DFT results

PbMg$_3$Se$_2$Te$_2$ in Pm
functional: SevenNet-l3i5 (machine-learned potential)
V/N: 33.8 Å³/atom

WMoO$_6$ in Cmmm, at 5 GPa
functional: r²SCAN
V/N: 14.6 Å³/atom

AgCuAl$_2$ in R3m, biaxially strained by +1% in the (11-20) plane
functional: GGA-PBE
out-of-plane strain normal to (11-20): -0.854 %

TlCaCl$_3$ in Pm-3m, using the CsCaCl$_3$ cell parameters
functional: GGA-PBE
lowest optical-branch frequency at the BZ center (negative for an imaginary mode): -41.65 cm⁻¹